When Mg2Si2PSb3 [No. 5] is calculated with r2SCAN meta-GGA, the atomic volume is 28 A^3/atom. We ran r2SCAN meta-GGA on TaMoZn4 [No. 216] and found that its atomic volume is 14 A^3/atom.